Simulation summary

Calculations on a Ge atom (bonded to 3 Si at 2.37 to 2.41 Å and 1 Ge at 2.44 Å; 3.8 Å from the defect's centre; 4.9 Å into the Si0.5Ge0.5 from the interface) at a Ge vacancy (charge -1; spin moment 1 μB; 2.1 Å into the Si0.5Ge0.5 from the interface) in a stack of pseudomorphic Si0.5Ge0.5 on Si(001) with PBEsol ΔSCF on HSE06 geometries (remark: atoms' shifts narrowly missed their lab check; one small model of the interface) yield an initial-state part of the Ge 2p shift (relative to the mean line inside the Si0.5Ge0.5 without the defect) of -0.26 eV and a final-state (screening) part of the Ge 2p shift (relative to the mean line inside the Si0.5Ge0.5 without the defect) of -0.04 eV.